First-principles data

PBEsol on HSE06 geometries predicts that a F atom occupying an O lattice site complexed with a N atom occupying an O lattice site in m-zirconium(IV) oxide (charge +1, spin 1/2, on the O site with 3 Zr at a mean 2.09 Å and the O site with 3 Zr at a mean 2.09 Å, about C1 symmetry, nucleus: Zr with 5 O at 2.04 to 2.23 Å, 1 F at 2.20 Å and 1 N at 2.20 Å, 2.2 Å from the atom with the most spin) (remark: this charge is never the stable one; the isotropic part lacks core polarization) has an axial ⁹¹Zr hyperfine coupling b (A∥ = a + 2b) of 0.40 MHz.